Simulation summary

compound	system	method	remark	smallest principal static dielectric constant ε_s,min	intermediate principal static dielectric constant	highest principal value of the static permittivity tensor
Ruddlesden-Popper Ca3Ti2O7	(001) film at +2% biaxial strain, space group Cmc21, the ideal Ruddlesden-Popper cell's axes a ≤ b, single domain at 0 K and fixed strain	DFT-LDA	the same calculation in r2SCAN+rVV10 missed its lab check; the cell is polar, so this may be a frozen ferroelectric's response	22.0	57.4	72.0
anatase-type TiO₂ containing 1 interstitial H and 1 Ti-site Nd for every 8 formula units	energetically most favorable arrangement found, stress-free cell (P1), referred to ideal anatase axes with a ≤ b, mechanically clamped single-domain response at 0 K	DFT-LDA	the same calculation in r2SCAN+rVV10 missed its lab check; the cell is polar, so this may be a frozen ferroelectric's response	23.3	31.1	37.6
rutile TiO2 with 1 Sn for Ti in 8 formula units	(110) film clamped to the lattice of IrO2, space group P1, the ideal rutile cell's axes a ≤ b, single domain at 0 K and fixed strain	r2SCAN+rVV10 with PBEsol's Born charges and ε∞	this method missed its lab check; the cell is polar, so this may be a frozen ferroelectric's response; undoped rutile TiO2 comes out much too soft	115	153	820
perovskite SrTiO3 with 4 La for Sr and 4 Al for Ti in 8 formula units	one quasi-random cell, stress-free, space group Cc, pseudocubic axes a ≤ b ≤ c, single domain at 0 K and fixed strain	r2SCAN+rVV10 with PBEsol's Born charges and ε∞	this method missed its lab check; omits the quantum motion that keeps real SrTiO3 non-polar	39.0	40.5	49.1
anatase-phase TiO₂ with 2 Sc substituted for Ti and 1 O atom removed in a cell of 12 formula units	energetically most favorable arrangement found, stress-free cell (P1), referred to ideal anatase axes with a ≤ b, mechanically clamped single-domain response at 0 K	DFT-LDA	the same calculation in r2SCAN+rVV10 missed its lab check; the cell is polar, so this may be a frozen ferroelectric's response	20.8	35.4	42.0
rutile-structured TiO₂ with 2 strontium substituted for titanium and 2 missing oxygen atoms per 8 formula units	lowest-energy arrangement identified, unstressed, P1, a ≤ b in the ideal rutile setting, single-domain constant-strain response at 0 K	GGA-PBEsol	the same calculation in r2SCAN+rVV10 missed its lab check; the rutile cell is probably only metastable; the rutile cell is partly reconstructed; functionals give different forms of the rutile cell; undoped rutile TiO2 comes out much too soft	11.7	21.2	28.0
Al-doped rutile TiO₂ with 2 Al replacing Ti and 1 O vacancy per 16 formula units	lowest arrangement found, (110) film strained 50% of the way to the lattice of SnO2, space group Cm, the ideal rutile cell's axes a ≤ b, single domain at 0 K and fixed strain	r2SCAN+rVV10 with PBEsol's Born charges and ε∞	this method missed its lab check; the rutile cell can't hold a distortion that may lower it; for one orientation of the dopants; the cell is polar, so this may be a frozen ferroelectric's response; undoped rutile TiO2 comes out much too soft	44.0	126	185
anatase-phase TiO₂ with 2 In substituted for Ti and 1 O atom removed in a cell of 8 formula units	energetically most favorable arrangement found, stress-free cell (P1), referred to ideal anatase axes with a ≤ b, mechanically clamped single-domain response at 0 K	r2SCAN+rVV10 with PBEsol's Born charges and ε∞	this method missed its lab check; the anatase cell is probably only metastable; the anatase cell is partly reconstructed	19.3	23.2	32.5
CaTiO₃ (perovskite, 8 f.u.) with Al-for-Ti substitution (×2) and O vacancy (×1)	minimum-energy configuration among those sampled, fully optimized, P1 symmetry, a ≤ b ≤ c in pseudocubic notation, monodomain, clamped-cell response at 0 K	GGA-PBEsol	the same calculation in r2SCAN+rVV10 missed its lab check; a very soft mode makes the permittivity uncertain along one axis; the cell is polar, so this may be a frozen ferroelectric's response; r2SCAN+rVV10 overestimates undoped CaTiO3's permittivity	63.4	82.1	224
perovskite BaTiO3 with 1 Ca for Ba in 8 formula units	stress-free, space group Cm, pseudocubic axes a ≤ b ≤ c, single domain at 0 K and fixed strain	DFT-LDA	the same calculation in r2SCAN+rVV10 missed its lab check; functionals disagree over twofold along one direction; functionals give different space groups; the cell is polar, so this may be a frozen ferroelectric's response	40.4	307	432
anatase (TiO₂)_8 containing 4 substitutional Si at Ti positions	single stress-free SQS cell, P2221, axes as in undistorted anatase, a ≤ b, mechanically clamped monodomain at 0 K	GGA-PBEsol	the same calculation in r2SCAN+rVV10 missed its lab check	14.5	20.1	23.7
Zr-doped SrTiO₃ perovskite (1 Zr replacing Ti per 4 f.u.)	(001) epilayer with 0% strain along both in-plane directions, space group P1, referred to pseudocubic axes a ≤ b, monodomain, constant strain, 0 K	r2SCAN+rVV10 with PBEsol's Born charges and ε∞	this method missed its lab check; for one orientation of the dopants; the cell is polar, so this may be a frozen ferroelectric's response; omits the quantum motion that keeps real SrTiO3 non-polar	49.4	80.1	104